First-principles data

* Zn2CdAl2Se6 [P1]: HSE06 (remark: doubtful: it includes the strain energy of another functional's geometry) formation energy referenced to the R3 phases of Zn3Al2Se6 and Cd3Al2Se6 1.253 meV/atom